| Crystal | Space group | System | Functional | Remark | Result | measured |
|---|---|---|---|---|---|---|
| lead (Pb) | Fm3̄m | (100) surface plane, unreconstructed | DFT-PBEsol | not checked against measurements | work function φ 3.87 eV | work function 4.01 eV ((100) face) |
| monoclinic ZrO2 | P21/c | F on O's site, charge 0, spin 1/2, on the O site with 3 Zr at a mean 2.09 Å, about C1 symmetry, nucleus: Zr with 7 O at 2.08 to 2.27 Å, 3.25 Å from the atom with the most spin | hybrid DFT (HSE06) | - | spin density integrated over the atom's Voronoi cell 0.156 electrons; s-projected spin magnetization within the atom's PAW sphere 0.011 electrons; local p-channel spin population (PAW-sphere projection) 0.001 electrons; atomic d spin population ρd (PAW sphere) 0.109 electrons; atomic f spin population ρf (PAW sphere) 0.001 electrons | - |
| InGaZnO₄ in the amorphous phase | - | O atom (of those within 4 Å) whose 1s level changes most at an O vacancy (charge +2) | DFT (r2SCAN) | such values missed their lab check; a learned potential made the glass; some sites include a lasting rearrangement of the glass | mean magnitude of the ¹⁷O quadrupolar coupling constant C_Q over 64 sites 3.69 MHz; lowest absolute value of C_Q(¹⁷O) across 64 sites 0.98 MHz; ¹⁷O NMR quadrupolar coupling magnitude abs(C_Q), highest of 64 sites 6.93 MHz; 1σ spread in the magnitude of C_Q(¹⁷O) across 64 sites 1.41 MHz; mean magnitude of the ¹⁷O quadrupolar coupling constant C_Q over the 3 sites coordinated by 2 Ga and 2 Zn 3.21 MHz; mean magnitude of the ¹⁷O quadrupolar coupling constant C_Q over the 4 sites coordinated by 2 In and 1 Ga 4.68 MHz | - |
| slab model of the monoclinic Hf₀.₅Zr₀.₅O₂ (001) surface (P21/c, free-standing, 5 cation layers) | - | Hf and Zr in alternate planes, bare | HSE06 on r2SCAN+rVV10 geometries | not checked against measurements | E_surf (mean of both faces) 1.54 J m⁻²; energy measured from that of the bulk P21/c monoclinic structure 510.1 meV per cation; parent bulk phase energy with the monoclinic (P21/c) bulk set to zero 0.1 meV per cation; absolute value of the vacuum-level discontinuity across the film 0.06 eV | - |
| gallium arsenide (GaAs) | - | F atom occupying an As lattice site, neutral, F relaxed off the site, like an interstitial beside a vacancy, 1e20 defects/cm³ | PBEsol (partly with r2SCAN force constants) + T-matrix and Boltzmann transport | the same calculation in r2SCAN missed its lab check | mean phonon-defect scattering rate τ⁻¹ at a frequency of 0.5 THz 0.16 ns⁻¹; mean phonon-defect scattering rate τ⁻¹ at a frequency of 1 THz 3.4 ns⁻¹; mean phonon-defect scattering rate τ⁻¹ at a frequency of 1.5 THz 61 ns⁻¹; mean phonon-defect scattering rate τ⁻¹ at a frequency of 2 THz 58 ns⁻¹; mean phonon-defect scattering rate τ⁻¹ at a frequency of 3 THz 69 ns⁻¹; mean phonon-defect scattering rate τ⁻¹ at a frequency of 4 THz 170 ns⁻¹ | - |
| TaSi2 | P6222 | dissolved Mg, rich limits set by the pure elements or spontaneous vacancies, ignoring other compounds | RPBE on r2SCAN geometries | the same calculation in r2SCAN missed its lab check | equilibrium activation energy for diffusion by the Si vacancy mechanism, relative to its most stable site (Ta-rich limit) 1.98 eV; Si-rich equilibrium activation enthalpy of diffusion via V_Si, with its most stable site as the zero of energy 2.67 eV | - |
| nitrogen ingress at the (110) face of molybdenum | - | 1.8 N atoms/nm², from its most stable site up to 2.15 Å deep to that 2.15 to 4.3 Å deep | RPBE + harmonic transition-state theory on rescaled rev-vdW-DF2 geometries and vibrations | - | log10 k (k in s⁻¹) at 200 °C -2.7; log10 k (k in s⁻¹) at 300 °C 0.0; log10 k (k in s⁻¹) at 400 °C 1.9 | - |
| Ge | P63/mmc | C on Ge's site at the I3 (T2) stacking fault on (0001), charge 0 | PBEsol on rescaled r2SCAN geometries (VASP) | not checked against measurements | segregation energy at the site closest to the fault plane (negative = bound) 0.008 eV; E_seg at the most stable site near the fault, negative for binding -0.033 eV | - |